* intermetallic La2NiAu3Al4 (P-4m2): r²SCAN per-atom electron population of the occupied Au(5d) states 9.5, E_F-referenced center of mass of the occupied Au 5d partial DOS -5.53 eV, per-atom electron population of the occupied Al(3p) states 2.3, E_F-referenced center of mass of the occupied Al 3p partial DOS -2.89 eV
* ScZnGe2 (scandium zinc germanide) (I4/mmm): r²SCAN per-atom electron population of the occupied Ge(4p) states 3.0, E_F-referenced center of mass of the occupied Ge 4p partial DOS -3.21 eV
* intermetallic La2ScPd3Al4 (P-4m2): r²SCAN per-atom electron population of the occupied Pd(4d) states 9.3, E_F-referenced center of mass of the occupied Pd 4d partial DOS -3.50 eV, per-atom electron population of the occupied Al(3p) states 2.2, E_F-referenced center of mass of the occupied Al 3p partial DOS -2.25 eV
* intermetallic Mg2TaNi3Bi3 (Cc): r²SCAN per-atom electron population of the occupied Ta(5d) states 4.0, Ta 5d-band center vs. VBM (occupied states) -2.74 eV, per-atom electron population of the occupied Ni(3d) states 9.0, Ni 3d-band center vs. VBM (occupied states) -2.38 eV, per-atom electron population of the occupied Bi(6s) states 1.7, Bi 6s-band center vs. VBM (occupied states) -11.91 eV
* cadmium telluride (P63/m): r2SCAN+rVV10 per-atom electron population of the occupied Cd(4d) states 10, Cd 4d-band center vs. VBM (occupied states) -8.28 eV, per-atom electron population of the occupied Te(5s) states 1.9, Te 5s-band center vs. VBM (occupied states) -10.61 eV, per-atom electron population of the occupied Te(5p) states 5.1, Te 5p-band center vs. VBM (occupied states) -1.79 eV
* intermetallic LaY2Ag4Sn4 (Immm): r²SCAN per-atom electron population of the occupied Ag(4d) states 9.8, E_F-referenced center of mass of the occupied Ag 4d partial DOS -5.22 eV, per-atom electron population of the occupied Sn(5s) states 1.4, E_F-referenced center of mass of the occupied Sn 5s partial DOS -7.74 eV, per-atom electron population of the occupied Sn(5p) states 3.2, E_F-referenced center of mass of the occupied Sn 5p partial DOS -2.53 eV
* CePuO5 (C2/c): r2SCAN+U per-atom electron population of the occupied Ce(5d) states 1.3, Ce 5d-band center vs. VBM (occupied states) -3.16 eV, per-atom electron population of the occupied Ce(4f) states 0.8, Ce 4f-band center vs. VBM (occupied states) -1.82 eV, per-atom electron population of the occupied Pu(6d) states 1.5, Pu 6d-band center vs. VBM (occupied states) -3.77 eV
* InGaS2 (indium gallium sulfide) (I4/mcm): r²SCAN per-atom electron population of the occupied S(3p) states 4.6, S 3p-band center vs. VBM (occupied states) -2.92 eV
* CsTlSiTe3 (C2/m): r2SCAN+rVV10 per-atom electron population of the occupied Te(5s) states 1.8, Te 5s-band center vs. VBM (occupied states) -10.14 eV, per-atom electron population of the occupied Te(5p) states 4.5, Te 5p-band center vs. VBM (occupied states) -1.53 eV
* C12H20CoN2O12 (P-1): r2SCAN+U+rVV10 per-atom electron population of the occupied C(2p) states 2.6, C 2p-band center vs. VBM (occupied states) -5.50 eV, per-atom electron population of the occupied O(2p) states 4.9, O 2p-band center vs. VBM (occupied states) -3.92 eV
* EuZr4(PO4)6 (R-3): r²SCAN per-atom electron population of the occupied Eu(5d) states 0.6, Eu 5d-band center vs. VBM (occupied states) -7.02 eV, per-atom electron population of the occupied Eu(4f) states 7.0, Eu 4f-band center vs. VBM (occupied states) -0.06 eV, per-atom electron population of the occupied Zr(4d) states 1.6, Zr 4d-band center vs. VBM (occupied states) -7.61 eV
* C26H30Cu2N4O10 (P-1): r2SCAN+rVV10 per-atom electron population of the occupied C(2p) states 2.6, C 2p-band center vs. VBM (occupied states) -5.42 eV, per-atom electron population of the occupied O(2p) states 4.7, O 2p-band center vs. VBM (occupied states) -4.03 eV
* Y6SnSb5 (yttrium tin antimonide) (C2/m): r2SCAN+rVV10 per-atom electron population of the occupied Y(4d) states 2.0, per-atom electron population of the occupied Sn(5s) states 1.4, E_F-referenced center of mass of the occupied Sn 5s partial DOS -6.67 eV, per-atom electron population of the occupied Sn(5p) states 3.2, E_F-referenced center of mass of the occupied Sn 5p partial DOS -1.00 eV, per-atom electron population of the occupied Sb(5s) states 1.5
* RhPtZn (Pm): r²SCAN per-atom electron population of the occupied Rh(4d) states 8.5, E_F-referenced center of mass of the occupied Rh 4d partial DOS -2.30 eV, per-atom electron population of the occupied Pt(5d) states 9.1, E_F-referenced center of mass of the occupied Pt 5d partial DOS -3.53 eV, per-atom electron population of the occupied Zn(3d) states 10, E_F-referenced center of mass of the occupied Zn 3d partial DOS -7.07 eV
* intermetallic Er4RhIn (F-43m): r²SCAN per-atom electron population of the occupied Er(5d) states 2.0, E_F-referenced center of mass of the occupied Er 5d partial DOS -1.72 eV, per-atom electron population of the occupied Rh(4d) states 8.4, E_F-referenced center of mass of the occupied Rh 4d partial DOS -2.81 eV, per-atom electron population of the occupied In(5s) states 1.1, E_F-referenced center of mass of the occupied In 5s partial DOS -5.90 eV
* Ba4SnSb4 (barium tin antimonide) (P42/nmc): r2SCAN+rVV10 per-atom electron population of the occupied Ba(5p) states 6.0, Ba 5p-band center vs. VBM (occupied states) -13.58 eV, per-atom electron population of the occupied Sn(5s) states 1.4, Sn 5s-band center vs. VBM (occupied states) -8.09 eV, per-atom electron population of the occupied Sn(5p) states 2.7, per-atom electron population of the occupied Sb(5s) states 1.7